First-principles data

At the r2SCAN+rVV10 level, the band of the Zr-O stretch of OH bonded to Zr (mixed with the bend of OH bonded to Zr; 2 modes per cell) at the reacting site before the step Zr-O-H* + HfCl4 → Zr-O-HfCl3* + HCl (earlier: ZrCl4 binds at O-H and loses Cl as HCl, then H2O replaces the grafted group's Cl with OH, releasing HCl (three times)) on α-cristobalite SiO2(101) with 4.9 single silanols per nm² (1.6 nm² cell) (remark: less sure, as it couples to atoms that were held) shows a weight of the assigned motion in the band of 60 %.
At the r2SCAN+rVV10 level, the band of the twist of NH2 bonded to Hf and Si (mixed with the rock of NH2 bonded to Hf and Si; Si-N stretch of NH2 bonded to Si; the 2nd highest in wavenumber of 3 such; one mode per cell) at the reacting site after the step N-H* + HfBr4 → N-HfBr3* + HBr on β-Si3N4(0001) functionalized with NH2 at 6.0/nm² and NH at 6.0/nm² (cell covering 1.5 square nanometres) (remark: the product may have lower forms) shows a weight of the assigned motion in the band of 34 %.
At the r2SCAN+rVV10 level, the band of the bend of OH bonded to two Hf (mixed with the Hf-O stretch of OH bonded to two Hf; the 4th highest in wavenumber of 4 such; one mode per cell) at the reacting site after the step (O)2HfCl2* + H2O → (O)2HfCl(OH)* + HCl (earlier: HfCl4 binds at O-H and loses Cl as HCl, then the grafted group loses Cl as HCl to another O-H) on hydroxylated (-111)-oriented monoclinic HfO2 surface with 2.3 × 10¹⁴ terminal and 2.3 × 10¹⁴ bridging OH per cm² (cell covering 1.3 square nanometres) (remark: the product may have lower forms; less sure, as it couples to atoms that were held) shows a weight of the assigned motion in the band of 45 %.